Computed values

Formula  Symmetry  Case  Functional  net magnetic moment μ [μ_B/atom]
trigonal HfV₂S₄Se₂  P3̄m1, No. 164  on the lattice of HfZr2S4Se2  HISS  0.29
C15 TaCo₂  -  -  PBEsol+SOC  0.22